Simulation summary

gaseous SiCl2I, name: dichloroiodosilyl radical | binary-encounter-Bethe (BEB) theory on G0W0 levels//ωB97X-D3(BJ) (remark: not checked against measurements) | electron-impact ionisation rate coefficient for Maxwellian electrons at kT = 2 eV 5.2e-16 m³/s | electron-impact ionisation rate coefficient for Maxwellian electrons at kT = 3 eV 4.1e-15 m³/s | electron-impact ionisation rate coefficient for Maxwellian electrons at kT = 5 eV 2.5e-14 m³/s | electron-impact ionisation rate coefficient for Maxwellian electrons at kT = 10 eV 1.2e-13 m³/s
Ga$_{2}$O$_{3}$ in the amorphous state, O atom (neighbours Ga at 1.83 Å (which has 4 O), Ga at 1.89 Å (6 O), Ga at 2.07 Å (5 O)), defect-free, melt-quenched sample 7, broadened by 1 eV, energy scale aligned to the experimental peak of ZnO | r2SCAN with a full core hole (remark: such values missed their lab check; a learned potential made the glass) | photon energy at which the O K-edge absorption cross section first reaches 0.25 Mb 532.25 eV | O K-edge XAS centroid (528–548 eV) 538.94 eV | E$_{peak}$ (O K-edge XAS, peak 1 of 3) 534.1 eV | absorption peak position E$_{peak}$ at the O K edge (peak 2 of 3) 539.5 eV | O K-edge XAS peak energy E$_{peak}$ (3rd of 3) 546.4 eV
fluorinated wurtzite ZnO(10$\bar{1}$0) with 11.9 F per nm², surface F atom (bonded to 3 Zn; 3.0 Å below the adsorbate-free surface's top heavy atom) beside reacted HF (split into F (on Zn) and H (on O)), coverage = 0.75/nm2 | PBEsol ΔSCF on r2SCAN+rVV10 geometries (remark: its lab check passed, but had no case like this; the surface is metastable, as it has a lower form; other products may be lower) | binding energy E$_{b}$ of the fluorine 1s level with respect to the vacuum level of the surface without adsorbates (calibrated to one measured line) 691.27 eV
amorphous InGaZnO_x (In/Ga/Zn molar ratio 3/1/2), Ga atom (bonded to 4 O; 3.45 Å from the defect) at an O vacancy (charge 0; the missing O was bonded to 1 In and 2 Zn; nearest metals Zn at 1.7 Å, Zn at 1.8 Å, In at 1.8 Å, In at 3.2 Å and Ga at 3.5 Å) | HSE06 on r2SCAN geometries (remark: such values missed their lab check; a learned potential made the glass) | quadrupole interaction constant C_Q of the ⁷¹Ga nucleus 20.1 MHz
wurtzite GaN (P63mc), Cd on Ga's site next to interstitial Ga, in its lowest form at each charge | DD-r2SCAN (remark: not checked against measurements) | relaxation volume for q = +2, E$_{F}$ at the VBM 20.8 Å³ | relaxation volume in charge state +2 with the Fermi level at the conduction band minimum 32.9 Å³ | linear strain dependence of the formation energy under in-plane biaxial tension on (001), defect charge +2, Fermi level pinned at the valence band edge -394 meV/% | strain sensitivity of the defect formation energy under [100] uniaxial tensile stress, signed minimum over orientations (q = +2, Fermi level at VBM) -139 meV/% | maximum strain derivative of the defect formation energy over orientations, uniaxial tension along [100], charge state +2, Fermi level at the VBM -121 meV/%
HfF$_{4}$ (amorphous), ligand transfer F* + SiHCl(CH3)2 → H* + SiFCl(CH3)2, which hands H to a top Hf atom (originally bonded to 6 F), surface unit cell of 1.39 nm² | HSE06-D3(BJ)//r2SCAN+rVV10 (remark: r2SCAN+rVV10 missed its lab check on barriers; one site of one small amorphous model) | activation barrier relative to the adsorbed state 1.21 eV | energy of the transition state relative to the isolated reactants 0.37 eV | reverse barrier height referenced to the adsorbed products 0.26 eV | maximum energy climb along the path through desorption, from any state to a later one 1.71 eV
Co (Fm-3m), solute Si on the (111) surface, unreconstructed, with the B step (close-packed, with a triangular microfacet), on the vicinal (332) surface with terraces 11.3 Å wide, one Si per 7.3 Å of step, with Si in place of a top-layer Co atom at the step's foot | r2SCAN+rVV10 on rescaled PBEsol geometries | local magnetic moment on Si 0.0 Bohr magnetons
TiSi$_{2}$ (Fddd, #70), free-standing 1.24 nm thick (010) film, a < b < c setting, 18 layers of atoms, top and bottom cleaved 0.72 Å beyond the next Ti layer to expose Si, top covered with an ordered array of 4.9 H adatoms per nm² | r2SCAN | relaxed interlayer distance between layers 1 and 2 from the top 0.655 Å | relaxed interlayer distance between layers 2 and 3 from the top 0.711 Å | relaxed interlayer distance between layers 3 and 4 from the top 0.532 Å
Al(iPr-amd)I2 adsorbed on Al/Cu-terminated θ-CuAl2(101), iPr-amd: N,N'-diisopropylacetamidinate | rev-vdW-DF2 (remark: some starts fell apart, so it may be short-lived) | ΔZPE_ads 0.03 eV | net Bader charge of the adsorbate -0.43 e | work function change upon adsorption at one adsorbate per 1.88 nm² -0.44 eV | ω$_{max}$ of the adsorbate (harmonic) 3118 cm^-1
Al$_{7}$BN$_{8}$ (Cm, #8), Bi-on-Al substitution, atomically ordered alloy, substitution at the 4b Wyckoff site, 4 neighbouring N atoms, average site–N distance 1.88 Å | r2SCAN with HSE06 band edges (remark: spin-orbit coupling matters here, and is left out; the carriers may be the host's own; a charge may not be stable; the host's gap may be too narrow) | ε(1-/2-) − E$_{v}$ 4.73 eV | E$_{c}$ − ε(1-/2-) 0.35 eV
monoclinic ZrO2 (P21/c), Nb on Zr's site next to a vacancy of O, charge +2, spin 1/2, on the O site with 3 Zr at a mean 2.09 Å, about C1 symmetry, nucleus: O with 1 Nb at 2.12 Å and 3 Zr at 2.16 to 2.30 Å, 2.12 Å from the atom with the most spin | r2SCAN on HSE06 geometries (remark: in a test radical the isotropic part was over 25% off the all-electron value) | a$_{iso}$(¹⁷O) -12.8 MHz | ¹⁷O dipolar hyperfine coupling T (A∥ = a$_{iso}$ + 2T) -4.13 MHz
gas-phase ion-pair formation e⁻ + GeMe3(NSi2H6) → GeMe2(NSi2H6)⁺ + CH3⁻ + e⁻ | CCSD(T)//ωB97X-D3(BJ) (remark: not checked against measurements) | thermochemical threshold at 0 K 9.48 eV
rutile SnO$_{2}$, Cu interstitial, q = +2, 1 unpaired spin | HSE06 | copper–oxygen distance for the 2 closest oxygen neighbors 1.85 Å | Cu–O bond-stretching stiffness for each of the 2 O atoms closest to Cu 14.1 eV/Å² | d(Cu–O) for the 3rd–6th nearest O atoms 2.21 Å | k$_{stretch}$(Cu–O) for the 3rd–6th nearest O 1.0 eV/Å²
slab of Si$_{0.5}$Ge$_{0.5}$(100)-(2×1) with each dimer atom capped by a single H and HF subsequently added at an areal density of 2.4 nm⁻², recoil ejection of SiH2 from the surface, whole SiH$_{2}$ group kicked along the outward surface normal, 2 Si–Ge bonds to the surface, group's Si atom 2.95 Å below the topmost atom, 1.22 nm² cell, 0 K | r2SCAN (remark: Bader's method divides the host's own bonds unreliably) | pre-kick Bader charge of the kicked Si 1.49 e | avg. Bader charge (bonded Ge neighbors, pre-kick) -0.23 e
HfO$_{2}$ (Pca2$_{1}$, #29), Al-on-Hf substitution next to an Al-on-Hf substitution, charge -1, spin 1/2, about C1 symmetry, nucleus: Hf with 7 O at 2.03 to 2.30 Å, 2.2 Å from the atom with the most spin | DD-PBE0 on HSE06 geometries (remark: this charge is never the stable one; the electron may be partly the host's own) | atomic spin population (Voronoi partitioning) -0.006 electrons
amorphous In-Ga-Zn oxide (In:Ga:Zn = 2:3:1), Ga atom (bonded to 5 O; 3.63 Å from the defect) at interstitial H (charge -1; as a hydroxyl; nearest metals Ga at 2.4 Å, Zn at 2.6 Å, In at 2.8 Å, Ga at 3.0 Å and Ga at 3.1 Å) | r2SCAN (remark: not checked against measurements; a learned potential made the glass; metals trap two of the electrons, and in HSE06 such forms are almost never as stable as charge +1; includes a lasting rearrangement of the glass; without the cell's charged background, about 0.2 eV higher per unit of positive charge; with the core hole its sign may differ) | Ga 1s binding energy shift in the initial-state approximation, relative to the Ga mean in the pristine film -0.12 eV | Ga 1s binding energy shift in the initial-state approximation, relative to the same atom without the defect 0.28 eV